Calculated properties

| Crystal | Symmetry | Case | Functional | Remark | Result |
|---|---|---|---|---|---|
| trigonal ordered Cd0.5Hg0.5Se0.5Te0.5 | P3m1, no. 156 | +4.5% shear strain between [0001] and [11-20] | DFT (LDA) | - | strain-induced change in total energy 2.295 meV atom⁻¹; shear stress 0.535 GPa |
| monoclinic ordered In0.5GaAl0.5O3 | Cm, no. 8 | +1.5% biaxial strain in the (010) plane, other dimensions held | DFT (PBEsol) | - | calculated minimum direct band gap 1.756 eV |
| LaScGeI2 | - | sheet | DFT (PBEsol) | - | average nearest-neighbor distance ⟨dNN⟩ 2.961 Å; thickness excluding van der Waals radii 7.062 Å; lattice parameter a 4.192 Å; average Sc-site bond length (6 nearest neighbors) 2.900 Å |
| InGa2As3 | Imm2 | - | GFN1-xTB (tight binding) | - | lowest zone-centre optic mode frequency (negative when imaginary) 37.45 cm⁻¹ |
| monoclinic ordered Na0.25Li0.75H2N | C2, no. 5 | - | DFT (r2SCAN) | - | cell volume per atom 8.9 Å^3/atom |
| In8TeS3Se4 | P3m1 | -2% uniaxial strain along [1-100] | r2SCAN+D3(BJ) | - | strain-induced change in total energy 2.309 meV atom⁻¹; uniaxial stress (tension positive) -1.246 GPa |
| tetragonal Cs3CoBr5 | I4/mcm, no. 140 | -2% biaxial strain in the (001) plane | rSCAN | - | net magnetization 0.33 Bohr magnetons per atom |
| orthorhombic CrTeMoO9 | Amm2, no. 38 | - | DFT (PBE) | - | lattice parameter a 3.655 Å; b 5.496 Å; c-axis lattice parameter 16.50 Å; volumetric mass density 4.202 g/cc; average nearest-neighbor distance ⟨dNN⟩ 1.777 Å |
| orthorhombic AlB3N4 | Imm2, no. 44 | at 1 GPa | PBE+D3(BJ) | - | longest center-to-vertex distance in the Al coordination polyhedron 1.694 Å; dilatation ΔV/V -3.131 % |
| monoclinic InGa2N2As | Cm, no. 8 | - | HSE06+D3(BJ) | - | calculated band gap 0.00 eV |
| tetragonal ordered Zr0.2Hf0.8N | I4/m, no. 87 | - | DFT (r2SCAN) | doubtful | density of states within about 0.2 eV of the Fermi energy 0.297 states/eV per atom |
| orthorhombic HfSi2O6 | C222, no. 21 | -2.4% biaxial strain in the (100) plane | DFT (PBE) | - | cell volume per atom 17.1 Å^3/atom |
| ZrB2 | P6/mmm | on the lattice of TaB2 | DFT (PBEsol) | - | calculated band gap 0.00 eV |
| ScZnAlO4 | R3m | -1% biaxial strain in the (0001) plane | PET-MAD-S 1.6 (machine-learned potential) | - | strain-induced change in total energy 1.981 meV atom⁻¹; mean in-plane stress (negative in compression) -3.108 GPa |
| HfSSe | P3m1 | +2% uniaxial strain along [11-20], other dimensions held | PET-OMAD-S+D3(BJ) (machine-learned potential) | - | lowest zone-centre optic mode frequency (negative when imaginary) 110.7 cm⁻¹ |
| rhombohedral Cd3SSe2 | R3, no. 146 | +3% biaxial strain in the (0001) plane | GLLB-SC | - | calculated minimum direct band gap 1.570 eV |